First-principles data

Crystal  Space group  Case  Theory  Remark  Result
β-Si3N4(10-10) surface with 4.5 NH2 groups and 4.5 NH groups per nm²  -  etch step (*N)3SiF + HF(g) + NH3(g) → (*N)2SiF2 + *NH + NH3(g) (HF breaking the Si-N back bond, with NH3 as the proton's relay), 1.32 nm² cell  rev-vdW-DF2//r2SCAN+rVV10  r2SCAN+rVV10 missed its lab check on barriers  Ea (from the adsorbed state) 1.21 eV; barrier height relative to the separated reactants -0.22 eV; transition-state energy relative to the adsorbed products 0.51 eV
CH2CH(ads) → C2H2(ads) + H(ads) on the Ir(100) surface  -  -  harmonic transition-state theory on r2SCAN+rVV10//rev-vdW-DF2  the same calculation in rev-vdW-DF2 missed its lab check on barriers  log10 of the forward rate constant in s⁻¹ at 200 °C 11.0; log10 of the forward rate constant in s⁻¹ at 300 °C 11.4; log10 of the forward rate constant in s⁻¹ at 400 °C 11.7; 300 °C reverse rate constant per site at unit coverages, log10(k/s⁻¹) 3.8
gaseous Mo(EtCp)(CO)2(NO)  -  name: dicarbonyl(ethylcyclopentadienyl)(nitrosyl)molybdenum  G0W0@ωB97X-D3(BJ)//ωB97X-D3(BJ)  not checked against measurements  IE of occupied level 25, numbered from the top with degenerate levels merged 35.0 eV
HfZrO4  Pc, No. 7  complex formed by a W dopant on a Hf site and H in an interstitial position, polar orthorhombic phase, Hf and Zr in alternate (001) planes, charge 0, C1 symmetry, local vibrational mode: the 2nd highest of 3  r²SCAN  -  proportion of the vibrational mode's kinetic energy localised on the hydrogen of the defect 0.94; normalized kinetic energy distribution (KED) weight in the mode for a neighboring O atom 2.07 Å away from the defect's H 0.02
GeSe2 in the amorphous state  -  reaction Se-Se + H2 → Se-H + H-Se of one molecule with one Se-Se bond, at one 2.34 Å bond picked as typical, with the attacked Se bonded to 1 Se and 1 Ge, and the leaving Se to 1 Se and 1 Ge at an angle of 102° to the bond, in the product  r2SCAN+rVV10  a learned potential made the glass  net Bader charge of the selenium atom under attack -0.18 e; q_Bader(leaving Se) -0.19 e; partial charge (Bader) on the attacking H of the molecule -0.04 e; Bader charge of the transferred hydrogen -0.04 e
short-circuited metal-insulator-metal stack (metal: Ag(001), insulator: wurtzite AlN(0001))  -  8 cation planes thick, fcc Ag strained to fit the film, abrupt single-domain model  RPBE on r2SCAN+rVV10 geometries  the same calculation in r2SCAN+rVV10 missed its lab check; the electrode is strained by up to 7.0%; an electrode reconstructed; includes any change in the interface's bonding  Φn(P away from electrode) − Φn(P toward electrode) 1.40 eV
alpha-Al2O3  -  complex formed by a Si dopant on an Al site and a Si dopant on an Al site, charge -1, spin 1/2, about C3 symmetry, nucleus: Al with 6 O at 1.84 to 2.01 Å, 4.37 Å from the atom with the most spin, mean of 3 alike  DD-PBE0 on HSE06 geometries  this charge is never the stable one; the isotropic part lacks core polarization  ²⁷Al Fermi contact coupling A_iso 7.30 MHz; axial part b of the aluminum-27 hyperfine interaction (A∥ = A_iso + 2b) 0.65 MHz
a-In–Ga–Zn–O with cation ratio In:Ga:Zn = 10:1:1  -  O atom (bonded to 3 In and 1 Zn; 3.50 Å from the defect) at interstitial H (charge -1; as a hydroxyl; nearest metals In at 2.6 Å, In at 2.6 Å, In at 2.8 Å, In at 2.9 Å and Zn at 2.9 Å)  r²SCAN  not checked against measurements; a learned potential made the glass; metals trap two of the electrons, and in HSE06 such forms are almost never as stable as charge +1; includes a lasting rearrangement of the glass; without the cell's charged background, about 0.2 eV higher per unit of positive charge; with the core hole its sign may differ  O 1s BE shift (initial state only) vs. mean O BE of the defect-free film -0.44 eV; initial-state oxygen 1s core-electron binding energy minus that of the same atom without the defect 0.02 eV
a-In–Ga–Zn–O with cation ratio In:Ga:Zn = 2:1:2  -  O atom (bonded to 1 In, 2 Ga and 1 Zn; 2.57 Å from the defect) at an O vacancy with one H 3.5 Å away (charge -1; as H on metal; the missing O was bonded to 2 In and 1 Zn; the metals nearest to the vacant site are In at 1.6 Å, Zn at 1.7 Å, Zn at 1.8 Å, In at 3.6 Å and Zn at 4.0 Å)  HSE06 on r2SCAN geometries  such values missed their lab check; a learned potential made the glass; metals trap two of the electrons, and in HSE06 such forms are almost never as stable as charge +1  ¹⁷O NMR quadrupolar coupling parameter C_Q 1.87 MHz
amorphous In-Ga-Zn oxide (In:Ga:Zn = 2:3:1)  -  Ga atom (bonded to 4 O; 3.73 Å from the defect) at an O vacancy (charge 0; the missing O was bonded to 1 In, 1 Ga and 1 Zn; nearest metals In at 1.8 Å, Ga at 2.0 Å, Zn at 2.2 Å, In at 3.3 Å and In at 3.5 Å)  HSE06 on r2SCAN geometries  such values missed their lab check; a learned potential made the glass; includes a lasting rearrangement of the glass; the sign means little, as η is near 1  ⁷¹Ga quadrupole coupling constant (C_Q) 12.9 MHz
4H-SiC(0001) surface with 1 ML OH (one per outermost Si atom)  -  ordered monolayer of the aminosilane C15H35NOSi (O-H* + R-SiMe2(NMe2) → O-SiMe2R* + HNMe2, R = 11-hydroxyundecyl), 3.05 molecules per nm², 1 per cell  BEEF-vdW on rev-vdW-DF2 geometries  not checked against measurements; on the hexagonally stacked one of this polytype's two terraces  grafting energy per molecule from the vapour onto the ungrafted surface (favourable when negative) -0.63 eV
Ti(OH)3-NHTi(OH)3 + H3O⁺ acid hydrolysis reaction (aq, Ti–N cleavage, cluster model of oxidized Ti nitride surface)  -  3 further explicit waters, etchant at 1 mol/L, hydrolysis  LC-ωPBE-D3(BJ)/SMD//B3LYP-D4  this method missed its lab check; includes the metal's uptake of water; the metal may hold too few waters; forms with a further bridge, which can be much lower, were left out  relative Gibbs energy of the pre-reactive complex (25 °C, separated reactants as zero) -39.8 kJ/mol; ΔG of the product complex vs. separated reactants (25 °C) -100.2 kJ/mol